Simulation summary

| compound | space group | method | result |
|---|---|---|---|
| Y4Ir3Cu | P4/mmm | DFT (r2SCAN) | cohesive energy with spin-orbit coupling 5.63 eV/atom |
| CaYCuTe2S | Cmcm | DFT (r2SCAN) | formation energy -1.50 eV per atom |